First-principles data

## bcc Mo(100) roughened by a two-layer-high mound of about one monolayer of its own atoms, surface unit cell of area 159 Å²
LAK + Boltzmann transport results
remark: the same calculation in r2SCAN missed its lab check; the bare face reconstructs in this cell
diffuse scattering fraction 1 - p (0 for specular scattering): 0.893
thickness-normalised excess resistivity Δρ·d for one surface of a thick film: 12.01 μΩ cm nm

## fcc Al(111) slab with one N adsorbate atom per surface supercell, surface unit cell of area 111 Å²
LAK + Boltzmann transport results
remark: the same calculation in r2SCAN missed its lab check
diffuse scattering fraction 1 - p (0 for specular scattering): 0.705
thickness-normalised excess resistivity Δρ·d for one surface of a thick film: 6.81 μΩ cm nm
diffuse scattering cross section per defect: 25.1 Å²
defect contribution to resistivity times film thickness, relative to the clean surface and normalized to 1 defect/nm²: 2.42 μΩ cm nm

## hcp Ru(10-10) with one adsorbed H atom per cell, cut with its top layer 0.78 Å above the next, 92 Å² surface cell
r²SCAN + Boltzmann transport results
remark: this method missed its lab check
diffuse scattering fraction 1 - p (0 for specular scattering): 0.553
one surface's contribution to (ρ − ρ_0)d in a thick film, averaged over all current directions: 3.74 μΩ cm nm
thickness-normalised excess resistivity Δρ·d for one surface of a thick film, current in the [1-210] direction: 4.40 μΩ cm nm
thickness-normalised excess resistivity Δρ·d for one surface of a thick film, current in the [0001] direction: 3.06 μΩ cm nm
diffuse scattering cross section per defect: 9.1 Å²
defect contribution to resistivity times film thickness, relative to the clean surface and normalized to 1 defect/nm²: 0.62 μΩ cm nm

## Al-terminated θ-CuAl2(110) with one adsorbed Cu atom per cell, cut with its top layer 1.35 Å above the next (Al) layer, termination variant 1, 163 Å² surface cell
LAK + Boltzmann transport results
remark: the same calculation in r2SCAN missed its lab check on pure metals
diffuse scattering fraction 1 - p (0 for specular scattering): 0.414
one surface's contribution to (ρ − ρ_0)d in a thick film, averaged over all current directions: 5.56 μΩ cm nm
thickness-normalised excess resistivity Δρ·d for one surface of a thick film, current in the [001] direction: 4.56 μΩ cm nm
thickness-normalised excess resistivity Δρ·d for one surface of a thick film, current in the [1-10] direction: 6.57 μΩ cm nm
diffuse scattering cross section per defect: 3.8 Å²
defect contribution to resistivity times film thickness, relative to the clean surface and normalized to 1 defect/nm²: 0.51 μΩ cm nm